Mg2ScPd3 [P4/mmm, No. 123] by BEEF-vdW (remark: without LO-TO splitting) -> highest-frequency Γ mode without LO–TO splitting 285 cm⁻¹